## RuPtPd4Bi6 (R-3)
rev-vdW-DF2 results
remark: doubtful: it includes the strain energy of another functional's geometry
mixing energy relative to PtPd₂Bi₃ and RuPd₂Bi₃ in the R-3c structure: 0.079 meV atom⁻¹